r²SCAN+rVV10 run on ZrO2 (polar orthorhombic Pca2₁) doped with Cd on 9.38% of the cation sublattice and charge-balanced by vacancies on 4.69% of O sites, zero pressure, one Zr29Cd3O61 SQS (remark: the polar phase is strongly distorted) finished: average Z*_Born(Cd) = 2.54 e, average Z*_Born(Zr) = 5.32 e, average Z*_Born(O) = -2.66 e
r²SCAN+rVV10 run on Cd-doped tetragonal (P42/nmc) HfO2 with Cd on 3.12% of cation sites and compensating vacancies on 1.56% of O sites, zero pressure, one Hf31CdO63 SQS (remark: the cell is held, and may deform if free) finished: average Z*_Born(Cd) = 2.54 e, average Z*_Born(Hf) = 5.24 e, average Z*_Born(O) = -2.62 e
r²SCAN+rVV10 run on Cd-doped tetragonal (P42/nmc) Hf0.5Zr0.5O2 with Cd on 9.38% of cation sites and compensating vacancies on 4.69% of O sites, zero pressure, one Zr15Hf14Cd3O61 SQS (remark: the tetragonal cell is distorted, and is tetragonal only on average; the cell is held, and may deform if free) finished: average Z*_Born(Cd) = 2.57 e, average Z*_Born(Hf) = 5.20 e, average Z*_Born(Zr) = 5.32 e, average Z*_Born(O) = -2.63 e